Computed values

r2SCAN+rVV10 run on amorphous HfO2 with 6.7 OH per nm², reaction O-H* + HfCl4 → O-HfCl3* + HCl at a full inhibitor layer of 1,2,4-triazole (bound by triazole + OH* → C2H2N3* + H2O; 4.2 per nm²), 1.19 nm² cell (remark: not checked against measurements; one patch of a glass that a learned potential made) finished: reaction energy from the separated reactants to the separated products = 1.04 eV
ωB97M-V//r2SCAN+rVV10 run on methylated amorphous SiO2 (a model of SiOCH), with 2.8 Si-CH3 and 1.4 OH per nm², carrying the product of O-H* + MoCp2H2 → O-MoH2(C5H5)* + CpH, reaction MoH2(C5H5)* + H2 → MoH3(C5H5)* + H* (with that H on an atom that held the fragment), 1.45 nm² supercell (remark: not checked against measurements; one patch of a glass that a learned potential made; the slab may have a lower form) finished: E_a from the adsorbed state = 1.43 eV, E_TS relative to the separated reactants = 1.19 eV, reaction energy from the separated reactants to the adsorbed products = 0.98 eV
transition-state theory on rev-vdW-DF2//r2SCAN+rVV10 run on clean Ru(0001), HfCl4 adsorbed on a full inhibitor layer of imidazole (bound by imidazole → C3H3N2* + ½ H2; 4.4 per nm²), less one molecule per cell,, 1.57 nm² supercell (remark: not checked against measurements; with estimated vibrations) finished: Arrhenius parameter E_a of molecular desorption at 250 °C = 2.27 eV, log10 of the first-order rate constant for molecular desorption in s⁻¹ at 150 °C = -9.4, log10 of the first-order rate constant for molecular desorption in s⁻¹ at 250 °C = -4.2, log10 of the first-order rate constant for molecular desorption in s⁻¹ at 350 °C = -0.7
transition-state theory on r2SCAN+rVV10 run on W(110), with half a layer of O in threefold hollows (2×1), reaction HfCl4 → HfCl3* + Cl* at a full inhibitor layer of aniline (bound by aniline → C6H6N* + ½ H2; 3.5 per nm²), 1.70 nm² cell, gas at 10 Pa (remark: not checked against measurements; the top may be a constrained point on the way into the layer; with estimated vibrations) finished: log10 of the pre-exponential factor for the reaction from the adsorbed state in s⁻¹ at 250 °C = 12.4, base-10 logarithm of the unimolecular rate constant from the adsorbed state in s⁻¹ at 250 °C = -1.2